A molybdenum interstitial (Mo(i)) in inverse spinel zinc orthostannate in P4_122 was studied in r2SCAN meta-GGA (remark: the guest may have taken a host atom's site), where its molybdenum Bader net charge at a total defect charge of +4 equals 2.29 e and its molybdenum Bader net charge at a total defect charge of +3 equals 1.91 e.
Within r²SCAN+rVV10, interstitial Mo in Ge4SeS3 in P-1 (an ordered alloy) is found to have a molybdenum Bader net charge at a total defect charge of +4 of 1.19 e, a molybdenum Bader net charge at a total defect charge of +2 of 0.84 e, a molybdenum Bader net charge at a total defect charge of 0 of 0.64 e, a molybdenum Bader net charge at a total defect charge of -2 of 0.75 e and a molybdenum Bader net charge at a total defect charge of -4 of 0.58 e.
Molybdenum incorporated on the zinc sublattice (MoZn) in zincblende zinc selenide in F-43m was studied in r2SCAN meta-GGA (remark: this charge state isn't settled), where its molybdenum Bader net charge at a total defect charge of +2 equals 1.30 e, its molybdenum Bader net charge at a total defect charge of +1 equals 1.18 e and its molybdenum Bader net charge at a total defect charge of 0 equals 0.92 e.